First-principles data

Formula & Space group & Theory & Remark & Mixing energy relative to Ca$_{2}$SnTe$_{3}$ and Ca$_{2}$SnSe$_{3}$ in the P$\bar{3}$m1 structure [meV per atom] \\
\hline
Ca4Sn2Te3Se3 & C2/m & DFT-LDA & doubtful: it includes the strain energy of another functional's geometry & 25.64 \\